Computed values

| Formula | Case | Theory | Remark | Initial-state O 1s core-level binding energy shift relative to the O average in the defect-free film [eV] | Initial-state oxygen 1s core-electron binding energy minus that of the same atom without the defect [eV] |
|---|---|---|---|---|---|
| amorphous InGaZnO4 | O atom (bonded to 2 In, 1 Ga and 1 Zn; 2.69 Å from the defect) at an O vacancy holding one H (charge -1; as H on metal; the missing O was bonded to 2 In and 2 Zn; nearest metals In at 2.0 Å, Zn at 2.0 Å, In at 2.5 Å, Zn at 2.8 Å and Ga at 3.6 Å) | DFT (r2SCAN) | not checked against measurements; a learned potential made the glass; it may ionize in a larger cell; metals trap two of the electrons, and in HSE06 such forms are almost never as stable as charge +1; without the cell's charged background, about 0.2 eV higher per unit of positive charge; with the core hole its sign may differ | 0.07 | 0.06 |
| amorphous InGaZnO_x (In/Ga/Zn molar ratio 1/2/1) | O atom (bonded to 2 Ga and 1 Zn; 3.02 Å from the defect) at an O vacancy (charge 0; the missing O was bonded to 1 In, 2 Ga and 1 Zn; nearest metals In at 1.4 Å, Ga at 1.8 Å, Zn at 2.5 Å, Ga at 2.5 Å and Ga at 3.5 Å) | DFT (r2SCAN) | not checked against measurements; a learned potential made the glass; with the core hole its sign may differ | 0.20 | 0.13 |